DFT results

BaIrO3 (P63mc)
functional: r2SCAN meta-GGA
energy of formation: -1.82 eV/atom

Cu3AsSe4 (P-43m)
functional: r2SCAN meta-GGA
energy of formation: -0.19 eV/atom
experimental value: Cu3AsSe4 (I-42m): formation enthalpy -157.2 kJ/mol (298 K, EMF)